Calculated properties

Q: What does HSE06 give for Si-site Al complexed with H in the vicinity of the interface between SiO2 and basal-plane 4H-SiC (at a depth of 0.6 Å in 4H-SiC, measured from interface 1 between its Si face (0001) and SiO2) (remark: one site in one model; shallow levels aren't counted; its depth differs with its charge)?
A: The energetically favoured defect charge q throughout the energy gap of 4H-SiC is 0.00 e.